Computed values

[DFT-r2SCAN] intermetallic Ti2MoIr (space group Fm-3m): nearest-neighbour bond length d(Ti–Ir) = 2.69 Å, nearest-neighbour bond length d(Ti–Mo) = 2.69 Å
[r2SCAN+rVV10] RbLi2InBr6 (rubidium lithium indium bromide) (space group R-3): nearest-neighbour bond length d(In–Br) = 2.69 Å, nearest-neighbour bond length d(Li–Br) = 2.69 Å, nearest-neighbour bond length d(Rb–Br) = 3.41 Å
[DFT-r2SCAN] La2NTeF (space group I-4m2): nearest-neighbour bond length d(La–F) = 2.43 Å, nearest-neighbour bond length d(La–N) = 2.43 Å, nearest-neighbour bond length d(La–Te) = 3.58 Å
[DFT-r2SCAN] Sc2Cu2Si3 (scandium copper silicide) (space group Cmcm): nearest-neighbour Si–Si distance = 2.30 Å, nearest-neighbour bond length d(Cu–Si) = 2.32 Å, nearest-neighbour bond length d(Sc–Si) = 2.77 Å
[r2SCAN+rVV10] CeYSbI2 (space group P3m1): nearest-neighbour bond length d(Y–Sb) = 3.02 Å, nearest-neighbour bond length d(Ce–Sb) = 3.14 Å, nearest-neighbour bond length d(Y–I) = 3.18 Å, nearest-neighbour bond length d(Ce–I) = 3.26 Å
[DFT-r2SCAN] La2Rh5SnB2 (lanthanum rhodium tin boride) (space group P4/mbm): nearest-neighbour bond length d(Rh–B) = 2.27 Å, nearest-neighbour bond length d(La–B) = 2.83 Å, nearest-neighbour bond length d(Rh–Sn) = 2.88 Å
[r2SCAN+rVV10] aluminium monoselenide (space group C2/m): nearest-neighbour bond length d(Al–Se) = 2.44 Å
[DFT-r2SCAN] Pa2BeB10 (protactinium beryllium boride) (space group Pbam): nearest-neighbour B–B distance = 1.62 Å, nearest-neighbour bond length d(Be–B) = 2.02 Å, nearest-neighbour bond length d(Pa–B) = 2.78 Å
[DFT-r2SCAN] CuGeF5 (space group Immm): nearest-neighbour bond length d(Ge–F) = 1.78 Å, nearest-neighbour bond length d(Cu–F) = 1.99 Å
[DFT-r2SCAN] intermetallic La2ScIn (space group I4/mmm): nearest-neighbour La–La distance = 3.39 Å, nearest-neighbour bond length d(Sc–In) = 3.39 Å
[r2SCAN+rVV10] K2ZnGeTe4 (space group I-42m): nearest-neighbour bond length d(Ge–Te) = 2.61 Å, nearest-neighbour bond length d(Zn–Te) = 2.69 Å, nearest-neighbour K–K distance = 3.47 Å
[DFT-r2SCAN] intermetallic La3Ru3Ga (space group Cmcm): nearest-neighbour bond length d(Ru–Ga) = 2.57 Å, nearest-neighbour Ru–Ru distance = 2.75 Å, nearest-neighbour bond length d(La–Ru) = 2.83 Å
[DFT-r2SCAN] intermetallic Ca3Ni6Zn2 (space group Im-3m): nearest-neighbour bond length d(Ni–Zn) = 2.46 Å, nearest-neighbour bond length d(Ca–Ni) = 2.76 Å
[r2SCAN+rVV10] La4PtPTe2 (space group P2/m): nearest-neighbour bond length d(La–Pt) = 2.94 Å, nearest-neighbour bond length d(La–P) = 2.98 Å, nearest-neighbour bond length d(La–Te) = 3.25 Å
[DFT-r2SCAN] intermetallic Zn5GaAl2 (space group Pbam): nearest-neighbour Zn–Zn distance = 2.73 Å, nearest-neighbour bond length d(Zn–Al) = 2.74 Å, nearest-neighbour bond length d(Ga–Al) = 2.78 Å
[r2SCAN+rVV10] K2Pa2UTe6 (potassium protactinium uranium telluride) (space group C2/m): nearest-neighbour bond length d(Pa–Te) = 3.10 Å, nearest-neighbour bond length d(U–Te) = 3.14 Å, nearest-neighbour bond length d(K–Te) = 3.47 Å